Calculated properties

monoclinic NiP2 (C2/c) was studied in r2SCAN meta-GGA, where its formation enthalpy equals -0.42 eV atom⁻¹. Experiment gives it a formation enthalpy of -30.9 kcal/mol (298 K). 1T-platinum disulfide was studied in HSE06+D3 (remark: the highest polar mode's), where its ωTO(Γ) equals 352 cm^-1. Cu₂Rb₂S₄Ti (P4₂/mcm) was studied in r²SCAN+D3, where its formation enthalpy equals -1.24 eV atom⁻¹. AlN₃Ti₄ MAX phase was studied in vdW-DF3-opt2 (remark: without LO-TO splitting), where its highest optical phonon frequency at Γ equals 614 cm^-1. Experimentally, it has a highest zone-centre phonon of 596 cm⁻¹ (highest Raman-active mode, E1g, Raman spectroscopy).